Simulation summary

CH3NC(CH2)N(ads) → CH2CN(ads) + CH3N(ads) on NiAl(100) with Al termination by rev-vdW-DF2 -> C-N bond length in the transition state (breaking bond) 2.07 Å, ν‡ (magnitude of the imaginary frequency, fixed slab) 219 cm⁻¹, net Bader charge of the adsorbate at the transition state -2.44 e, ZPE difference between transition state and initial state -0.09 eV